DFT results

Within r2SCAN, Cr1 Cu2 O4 Sc1 [#10] (keeping the Cu2CrGaO4 lattice) is found to have a net moment of 0.00 μB/atom.
Within r2SCAN, Al3 Ga4 P7 [#160] (remark: without LO-TO splitting) is found to have a top optical phonon of 473 cm-1.
Within r2SCAN50, Cd1 Li2 Se4 Si1 [#82] (uniaxial ε_[100] = -2.4%, ε⊥ = 0) is found to have a computed smallest direct gap of 5.952 eV.
Within MACE-MPA-0 (machine-learned potential), Cr1 F6 Zn1 [#148] is found to have a lowest optical phonon at the zone centre (negative if imaginary) of 94.42 cm⁻¹.
As4 Ge2 Mg1 Zn1 [#7] was studied in PBEsol, where its highest zone-centre vibration of the computed cell equals 301.2 cm⁻¹, its energy of mixing from ZnGeAs2 and MgGeAs2 in the Pna21 structure equals 8.059 meV/atom and its hole mass (harmonic mean over directions) equals 0.105 m_e.
AuBiS2 [R-3m] (+0.75% biaxial strain in the (0001) plane) was studied in r2SCAN (remark: without LO-TO splitting), where its top optical phonon equals 390 cm-1.
Within PET-OMAD-S (machine-learned potential), As1 Bi1 In2 [#122] is found to have a shear modulus (Hill average) of 17.99 GPa, a Young's modulus (Hill average) of 47.16 GPa, an elastic constant C11 of 57.06 GPa, an elastic constant C12 of 34.57 GPa, an elastic constant C13 of 33.90 GPa and an elastic constant C33 of 55.40 GPa.
SrMgAg5 [I-4m2] (+1.5% uniaxial strain along [001]) was studied in AM05, where its density of states within about 0.2 eV of the Fermi level equals 0.397 states/eV per atom.